Computed values

Q: What does PBEsol give for the B interstitial at the (211) twin boundary of C11b-type WSi$_2$ (one solute atom per 0.85 nm²) (remark: not checked against measurements)?
A: The segregation energy from an interstitial site in bulk WSi2 (negative if bound) (most stable site) is -1.55 eV.